{"compound": "Ru(C2H5)Cp(CO)2 adsorbed on Ru(0001) precovered with 5.0 C2H5 per nm²", "system": "1.59 nm² cell", "method": "optB88-vdW//rev-vdW-DF2", "remark": "the same calculation in rev-vdW-DF2 missed its lab check on clean surfaces; the layer rearranges into a higher form than its reference, and a lower one may exist; the search may have missed a lower arrangement of the layer; it binds differently on the clean surface", "change in E_ads with respect to the pristine surface (positive = less strongly bound) [eV]": 1.28}
{"compound": "SiH3 adsorbed on Mo(110) precovered with 1.7 (CH3)3CN per nm²", "system": "1.75 nm² cell", "method": "optB88-vdW//rev-vdW-DF2", "remark": "the same calculation in rev-vdW-DF2 missed its lab check on clean surfaces; an adsorbed state may be short-lived; the clean surface's cell may differ in width", "change in E_ads with respect to the pristine surface (positive = less strongly bound) [eV]": -0.10}